Sb$_\text{i}$ in Al2 In1 Sb3 (space group Cc) was studied in HSE06 (remark: further charges may be stable), where its acceptor level (0/-) above E$_{v}$ equals 0.74 eV and its acceptor level (0/-) below E$_{c}$ equals 0.87 eV. Mo$_\text{In}$ in bixbyite indium oxide (space group Ia$\bar{3}$) (Wyckoff 24d, x = 0.28, y = 0, z = 0.25) was studied in r2SCAN with HSE06 band edges (remark: further charges may be stable), where its triple donor level (3+/2+) above E$_{v}$ equals 1.76 eV and its triple donor level (3+/2+) below E$_{c}$ equals 0.84 eV. As$_\text{Al}$ in Al2 As3 In1 (space group Cc) (crystallographic site 4a located at 0.0, 0.42, 1) was studied in HSE06, where its double donor level (2+/+) above E$_{v}$ equals 0.72 eV, its double donor level (2+/+) below E$_{c}$ equals 1.32 eV, its donor level (+/0) above E$_{v}$ equals 1.12 eV, its donor level (+/0) below E$_{c}$ equals 0.92 eV, its acceptor level (0/-) above E$_{v}$ equals 2.00 eV and its acceptor level (0/-) below E$_{c}$ equals 0.04 eV. Interstitial H in CuPdSbS3 (space group P212121) was studied in r2SCAN with HSE06 band edges, where its transition level (+/-) above E$_{v}$ equals 1.00 eV and its transition level (+/-) below E$_{c}$ equals 0.35 eV. V$_\text{Si}$ in Ba1 Mg1 O7 Si2 Sr1 (space group P2$_{1}$) (crystallographic site 2a located at 0.44, 0.47, 0.6) was studied in r2SCAN with HSE06 band edges, where its double donor level (2+/+) above E$_{v}$ equals 0.90 eV, its double donor level (2+/+) below E$_{c}$ equals 5.40 eV, its donor level (+/0) above E$_{v}$ equals 2.03 eV, its donor level (+/0) below E$_{c}$ equals 4.27 eV, its acceptor level (0/-) above E$_{v}$ equals 2.78 eV and its acceptor level (0/-) below E$_{c}$ equals 3.51 eV. Pr on Ce's site in CeSiO4 (space group I41/amd) was studied in r2SCAN with HSE06 band edges (remark: further charges may be stable; 4f levels left out), where its acceptor level (0/-) above E$_{v}$ equals 0.45 eV and its acceptor level (0/-) below E$_{c}$ equals 2.73 eV. Within HSE06, Se$_\text{Ga}$ in calcium selenogallate (space group I422) (remark: further charges may be stable) is found to have a transition level (-/3-) above E$_{v}$ of 1.99 eV and a transition level (-/3-) below E$_{c}$ of 0.64 eV. Within r2SCAN+rVV10 with HSE06 band edges, a Tb atom occupying a Cu lattice site in CuSbS3 (space group R-3, No. 148) (remark: further charges may be stable; 4f levels left out) is found to have a double donor level (2+/+) above E$_{v}$ of 0.83 eV, a double donor level (2+/+) below E$_{c}$ of 0.04 eV, a donor level (+/0) above E$_{v}$ of 0.86 eV and a donor level (+/0) below E$_{c}$ of 0.01 eV. Within r2SCAN+rVV10 with HSE06 band edges, I on Se's site in PdSe2 (space group P21/c) is found to have a donor level (+/0) above E$_{v}$ of 0.46 eV, a donor level (+/0) below E$_{c}$ of 0.57 eV, an acceptor level (0/-) above E$_{v}$ of 0.82 eV and an acceptor level (0/-) below E$_{c}$ of 0.22 eV. Within r2SCAN with HSE06 band edges, S$_\text{i}$ in Bi3 In5 S12 (space group C2/m) (remark: further charges may be stable) is found to have a transition level (0/2-) above E$_{v}$ of 2.08 eV and a transition level (0/2-) below E$_{c}$ of 0.01 eV. Within r2SCAN, Si$_\text{Hf}$ in monoclinic hafnium oxide (remark: some electrons of Si_Hf(-2) may be the host's own) is found to have a double acceptor level (-/2-) above E$_{v}$ of 4.33 eV. V$_\text{O}$ in pentabismuth heptaoxide nitrate (space group P2$_{1}$/c) (on the 4e position, fractional coordinates 0.48, 0.74, 0.72) was studied in r2SCAN with HSE06 band edges (remark: further charges may be stable), where its transition level (2+/0) above E$_{v}$ equals 2.48 eV and its transition level (2+/0) below E$_{c}$ equals 1.44 eV. Within r2SCAN with HSE06 band edges, interstitial H in YNiSb (space group F-43m) (remark: further charges may be stable) is found to have a transition level (+/-) above E$_{v}$ of 0.38 eV and a transition level (+/-) below E$_{c}$ of 0.07 eV. Within r2SCAN, the B$_\text{Si}$-B$_\text{Si}$ associate in β-silicon nitride (space group P6$_{3}$/m) (remark: the host may rearrange around B_Si–B_Si(0)) is found to have an acceptor level (0/-) above E$_{v}$ of 0.73 eV. La on Nb's site in Ba2LaNbO6 (space group C2/m) was studied in r2SCAN with HSE06 band edges (remark: further charges may be stable), where its double acceptor level (-/2-) above E$_{v}$ equals 1.33 eV and its double acceptor level (-/2-) below E$_{c}$ equals 3.25 eV. Within r2SCAN with HSE06 band edges, Si$_\text{Al}$ in Al1 Ba3 F9 (space group Pnma) is found to have a transition level (+/-) above E$_{v}$ of 7.02 eV, a transition level (+/-) below E$_{c}$ of 1.93 eV, a transition level (-/3-) above E$_{v}$ of 7.25 eV and a transition level (-/3-) below E$_{c}$ of 1.70 eV. Within HSE06, Rb$_\text{i}$ in F6 Pd1 Rb2 (space group Fm$\bar{3}$m) (remark: further charges may be stable) is found to have a donor level (+/0) above E$_{v}$ of 3.59 eV and a donor level (+/0) below E$_{c}$ of 1.02 eV. Within HSE06, In$_\text{i}$ in ordered In$_{0.75}$Ga$_{0.25}$N (space group Cm) (remark: further charges may be stable) is found to have a triple donor level (3+/2+) above E$_{v}$ of 0.96 eV, a triple donor level (3+/2+) below E$_{c}$ of 0.06 eV, a double donor level (2+/+) above E$_{v}$ of 0.99 eV, a double donor level (2+/+) below E$_{c}$ of 0.03 eV, a donor level (+/0) above E$_{v}$ of 1.02 eV and a donor level (+/0) below E$_{c}$ of 0.00 eV. Within r2SCAN+rVV10 with HSE06 band edges, Sn$_\text{Mg}$ in ordered MgSn$_{0.5}$Si$_{0.5}$As$_{2}$ (space group I$\bar{4}$) (crystallographic site 2a located at 0, 0, 0) is found to have a double donor level (2+/+) above E$_{v}$ of 1.21 eV, a double donor level (2+/+) below E$_{c}$ of 0.69 eV, a donor level (+/0) above E$_{v}$ of 1.35 eV, a donor level (+/0) below E$_{c}$ of 0.54 eV, a transition level (0/2-) above E$_{v}$ of 1.86 eV and a transition level (0/2-) below E$_{c}$ of 0.03 eV. Within DD-RSH-CAM, V$_\text{F}$ in Ca1 Cu1 F1 S1 (space group P4/nmm) (remark: further charges may be stable) is found to have a donor level (+/0) above E$_{v}$ of 2.65 eV and a donor level (+/0) below E$_{c}$ of 1.17 eV. Within r2SCAN+rVV10 with HSE06 band edges, S$_\text{Se}$ in ordered Sb$_{2}$Se$_{1.5}$S$_{1.5}$ (space group Pmc2$_{1}$) (crystallographic site 2a located at 0, 0.38, 0.53) (remark: further charges may be stable) is found to have a transition level (0/2-) above E$_{v}$ of 1.32 eV and a transition level (0/2-) below E$_{c}$ of 0.17 eV. Be on B's site in β-B2O3 (space group Cmc21) was studied in r2SCAN with HSE06 band edges, where its acceptor level (0/-) above E$_{v}$ equals 1.70 eV and its acceptor level (0/-) below E$_{c}$ equals 8.94 eV. The Sr$_\text{Hf}$-Sr$_\text{Hf}$ associate in ordered Hf$_{0.5}$Zr$_{0.5}$O$_{2}$ (space group Pc) (ordered alloy phase) was studied in HSE06 (remark: the host may rearrange around Sr_Hf–Sr_Hf(0)), where its transition level (0/2-) above E$_{v}$ equals 1.41 eV and its transition level (0/2-) below E$_{c}$ equals 4.18 eV. H$_\text{i}$ in Ba4 O10 Pt1 Ti2 (space group Cmce) was studied in HSE06 (remark: further charges may be stable), where its transition level (+/-) above E$_{v}$ equals 2.79 eV and its transition level (+/-) below E$_{c}$ equals 0.92 eV. V$_\text{Ag}$ in Ag2 Be1 Se4 Sn1 (space group I$\bar{4}$) (crystallographic site 2a located at 0, 0, 0) was studied in r2SCAN+rVV10 with HSE06 band edges, where its acceptor level (0/-) above E$_{v}$ equals 0.06 eV and its acceptor level (0/-) below E$_{c}$ equals 1.37 eV. V$_\text{O}$ in inverse spinel magnesium gallate (space group Imma) (atomic position 8i: 0.24, 0.25, 0.0) was studied in HSE06 (remark: further charges may be stable), where its transition level (2+/0) above E$_{v}$ equals 3.01 eV and its transition level (2+/0) below E$_{c}$ equals 1.54 eV. Within r2SCAN with HSE06 band edges, V$_\text{Cl}$ in B1 Cl2 O3 Rb1 Zn2 (space group R32) is found to have a donor level (+/0) above E$_{v}$ of 3.99 eV, a donor level (+/0) below E$_{c}$ of 1.61 eV, an acceptor level (0/-) above E$_{v}$ of 4.60 eV and an acceptor level (0/-) below E$_{c}$ of 1.00 eV. Within HSE06, Se on Mo's site in MoSeS (space group P-6m2) (site 1a at 0 0 0) (remark: further charges may be stable) is found to have an acceptor level (0/-) above E$_{v}$ of 0.67 eV and an acceptor level (0/-) below E$_{c}$ of 0.32 eV. H$_\text{i}$ in Ca1 Ge1 Mg1 (space group Pnma) was studied in r2SCAN with HSE06 band edges, where its acceptor level (0/-) above E$_{v}$ equals 0.01 eV and its acceptor level (0/-) below E$_{c}$ equals 0.28 eV. V$_\text{F}$ in titanium tetrafluoride (space group Pnma) (4c lattice site at (0.3, 0.25, 0.42) in reduced coordinates) was studied in r2SCAN+rVV10 with HSE06 band edges (remark: further charges may be stable), where its donor level (+/0) above E$_{v}$ equals 5.13 eV and its donor level (+/0) below E$_{c}$ equals 1.33 eV. Within r2SCAN with HSE06 band edges, Bi$_\text{La}$ in Ba2 Bi1 La1 O6 (space group C2/m) (remark: further charges may be stable) is found to have a transition level (2+/0) above E$_{v}$ of 1.75 eV and a transition level (2+/0) below E$_{c}$ of 1.75 eV. Within r2SCAN+rVV10 with HSE06 band edges, Sr$_\text{i}$ in As2 Ba1 Sr2 (space group P$\bar{3}$m1) (remark: further charges may be stable) is found to have a double donor level (2+/+) above E$_{v}$ of 1.84 eV, a double donor level (2+/+) below E$_{c}$ of 0.18 eV, a donor level (+/0) above E$_{v}$ of 1.98 eV and a donor level (+/0) below E$_{c}$ of 0.04 eV.